DFT results

Ca2YbRuO6 [P21/c], calculated at 600 K
functional: DFT-r2SCAN
percentage ratio of third-order to harmonic forces under classical thermal sampling: 22
percentage contribution of four-phonon processes to the scattering of heat-carrying phonons: 16
coherences' conductivity κC as a percentage of total lattice thermal conductivity: 28

Ca5Si2N6 [C2/m], calculated at 600 K
functional: DFT-r2SCAN
percentage ratio of third-order to harmonic forces under classical thermal sampling: 21
percentage contribution of four-phonon processes to the scattering of heat-carrying phonons: 18
coherences' conductivity κC as a percentage of total lattice thermal conductivity: 56

SmZrF7 [P21/c], calculated at 300 K
functional: DFT-r2SCAN
percentage ratio of third-order to harmonic forces under classical thermal sampling: 19
percentage contribution of four-phonon processes to the scattering of heat-carrying phonons: 15
coherences' conductivity κC as a percentage of total lattice thermal conductivity: 32

InCrSbO6 [P42nm], at 300 K
functional: r2SCAN+U
percentage ratio of third-order to harmonic forces under classical thermal sampling: 14
percentage contribution of four-phonon processes to the scattering of heat-carrying phonons: 3
coherences' conductivity κC as a percentage of total lattice thermal conductivity: 4

Ag2CdO4 [I41/amd], at 600 K
functional: DFT-r2SCAN
percentage ratio of third-order to harmonic forces under classical thermal sampling: 26
percentage contribution of four-phonon processes to the scattering of heat-carrying phonons: 16
coherences' conductivity κC as a percentage of total lattice thermal conductivity: 11

CaSnS2F [P4/nmm], at 300 K
functional: r2SCAN+rVV10
percentage ratio of third-order to harmonic forces under classical thermal sampling: 21
percentage contribution of four-phonon processes to the scattering of heat-carrying phonons: 11
coherences' conductivity κC as a percentage of total lattice thermal conductivity: 5

K3SbSeS3 [R3c], at 300 K
functional: r2SCAN+rVV10
percentage ratio of third-order to harmonic forces under classical thermal sampling: 23
percentage contribution of four-phonon processes to the scattering of heat-carrying phonons: 27
coherences' conductivity κC as a percentage of total lattice thermal conductivity: 40

LiAg3Ru2O6 [C2/m], calculated at 300 K
functional: DFT-r2SCAN
percentage ratio of third-order to harmonic forces under classical thermal sampling: 18
percentage contribution of four-phonon processes to the scattering of heat-carrying phonons: 16
coherences' conductivity κC as a percentage of total lattice thermal conductivity: 3

TbOCl [P4/nmm], at 300 K
functional: DFT-r2SCAN
percentage ratio of third-order to harmonic forces under classical thermal sampling: 13
percentage contribution of four-phonon processes to the scattering of heat-carrying phonons: 10
coherences' conductivity κC as a percentage of total lattice thermal conductivity: 3

CuPt-ordered InGaP2 [R3m], calculated at 600 K
functional: DFT-r2SCAN
percentage ratio of third-order to harmonic forces under classical thermal sampling: 23
percentage contribution of four-phonon processes to the scattering of heat-carrying phonons: 31
coherences' conductivity κC as a percentage of total lattice thermal conductivity: 0.00

BiNbO4 [C2/c], calculated at 300 K
functional: DFT-r2SCAN
percentage ratio of third-order to harmonic forces under classical thermal sampling: 14
percentage contribution of four-phonon processes to the scattering of heat-carrying phonons: 17
coherences' conductivity κC as a percentage of total lattice thermal conductivity: 37

CuS2F [C2221], calculated at 300 K
functional: r2SCAN+rVV10
percentage ratio of third-order to harmonic forces under classical thermal sampling: 19
percentage contribution of four-phonon processes to the scattering of heat-carrying phonons: 31
coherences' conductivity κC as a percentage of total lattice thermal conductivity: 13